DFT results

Formula  System  Functional  Remark  log10 of the effective defect diffusivity in cm²/s at 100 °C, Fermi level at the conduction band minimum, including trapping at charge -1  log10 of the effective defect diffusivity in cm²/s at 200 °C, Fermi level at the conduction band minimum, including trapping at charge -1  log10 of the effective defect diffusivity in cm²/s at 300 °C, Fermi level at the conduction band minimum, including trapping at charge -1  log10 of the effective defect diffusivity in cm²/s at 400 °C, Fermi level at the conduction band minimum, including trapping at charge -1
interstitial H in amorphous InGaZnO4 of low density (4.75 g/cm³)  168-atom sample no. 7  HSE06 (relaxed in HSE06) + transition-state theory with r2SCAN prefactors  a learned potential made the glass; the activation energy is too high, to judge by measurements  -19.6  -15.9  -13.5  -11.8